Calculated properties

## Sr-Ga compound Sr3Ga (space group P4/mmm, #123)
HSE06 results
density of states within about 0.2 eV of the Fermi energy: 0.604 states/eV per atom
average v_F: 4.130 10⁵ m/s